Calculated properties

We ran r²SCAN0 on Cl2KPPb2 in P-6m2 and found that its computed lowest direct bandgap is 1.750 eV. We ran HSE06@PBE on O7TaY3 in Cmmm and found that its computed lowest direct bandgap is 5.301 eV. When PbSnSb2 in R3m is calculated with r²SCAN+D3(BJ) (remark: doubtful: the gap is so narrow that the bands may be crossed or inverted), the computed lowest direct bandgap is 0.559 eV. When AlInPSb in Pmm2 (+1.5% uniaxial strain along [100]) is calculated with HSE06@PBE, the computed lowest direct bandgap is 0.954 eV.